Simulation summary

Calculations on cubic intermetallic PdCuNiSn in F-43m, No. 216 (pressurized to 5 GPa) with PBE yield a volume of 14.4 Å^3/atom.